BEEF-vdW gives Pt substituting for Pd in PdBiSe (P213) (1 in 8) (remark: doubtful: it includes the strain energy of another functional's geometry) a substitution energy E<sub>sub</sub> of 0.03 eV.
LDA gives a neutral interstitial H atom in TaAlBa<sub>2</sub>O<sub>6</sub> (Fm-3m, cubic) (supercell size: 40 atoms, reference: pure elements) (remark: doubtful: it includes the strain energy of another functional's geometry) an E<sub>f</sub> of 2.25 eV.
OFR2 predicts that the (11-20) surface of MgSnF6 (R-3) (13.3 Å film) has a calculated energy gap of 4.89 eV.
r²SCAN gives Ba incorporated on the Ca sublattice in K2NiF4-type Ca<sub>2</sub>SiO<sub>4</sub> (1 of 10 replaced) a unit-cell parameter a of 3.598 Å, a c of 11.82 Å, an avg. dopant–NN distance (9 neighbors) of 2.609 Å and a ΔV<sub>atom</sub>/V<sub>atom</sub> of 3.388 %.